Task: estimate the DFT-r2SCAN result for AgAl<sub>12</sub>Zn<sub>7</sub> (R-3).
Answer: absorptive part of the interband relative permittivity at 0.5 eV 322, absorptive part of the interband relative permittivity at 0.75 eV 183, absorptive part of the interband relative permittivity at 1 eV 100, absorptive part of the interband relative permittivity at 1.25 eV 60, absorptive part of the interband relative permittivity at 1.5 eV 39 and absorptive part of the interband relative permittivity at 2 eV 18

Q: What does r2SCAN+rVV10 give for CoNbTe2 (P21/c)?
A: The absorptive part of the interband relative permittivity at 0.5 eV is 28, the absorptive part of the interband relative permittivity at 0.75 eV is 22, the absorptive part of the interband relative permittivity at 1 eV is 16, the absorptive part of the interband relative permittivity at 1.25 eV is 15, the absorptive part of the interband relative permittivity at 1.5 eV is 16 and the absorptive part of the interband relative permittivity at 2 eV is 14.

Q: What does DFT-r2SCAN give for ordered ZrIn<sub>0.75</sub>Al<sub>0.25</sub> (P4/mmm)?
A: The absorptive part of the interband relative permittivity at 3 eV is 16 and the absorptive part of the interband relative permittivity at 5 eV is 12.

Q: What does DFT-r2SCAN give for AsTiY (P4/nmm)?
A: The absorptive part of the interband relative permittivity at 0.5 eV is 24, the absorptive part of the interband relative permittivity at 0.75 eV is 24, the absorptive part of the interband relative permittivity at 1 eV is 20, the absorptive part of the interband relative permittivity at 1.25 eV is 22, the absorptive part of the interband relative permittivity at 1.5 eV is 18 and the absorptive part of the interband relative permittivity at 2 eV is 12.

Q: What does r2SCAN+rVV10 give for ZrTeSeS (P21/m)?
A: The absorptive part of the interband relative permittivity at 0.5 eV is 0.74, the absorptive part of the interband relative permittivity at 0.75 eV is 2.7, the absorptive part of the interband relative permittivity at 1 eV is 5.9, the absorptive part of the interband relative permittivity at 1.25 eV is 9.5, the absorptive part of the interband relative permittivity at 1.5 eV is 16 and the absorptive part of the interband relative permittivity at 2 eV is 11.

Task: estimate the r2SCAN+rVV10 result for Au<sub>2</sub>CaSb<sub>2</sub> (P2<sub>1</sub>/m).
Answer: absorptive part of the interband relative permittivity at 3 eV 16 and absorptive part of the interband relative permittivity at 5 eV 5.8

Q: What does DFT-r2SCAN give for CaSn<sub>2</sub>Zn<sub>2</sub> (P4/nmm)?
A: The absorptive part of the interband relative permittivity at 0.5 eV is 36, the absorptive part of the interband relative permittivity at 0.75 eV is 15, the absorptive part of the interband relative permittivity at 1 eV is 11, the absorptive part of the interband relative permittivity at 1.25 eV is 8.6, the absorptive part of the interband relative permittivity at 1.5 eV is 16 and the absorptive part of the interband relative permittivity at 2 eV is 28.

Task: estimate the DFT-r2SCAN result for ZrCuGeSb (P4/nmm).
Answer: absorptive part of the interband relative permittivity at 3 eV 18 and absorptive part of the interband relative permittivity at 5 eV 11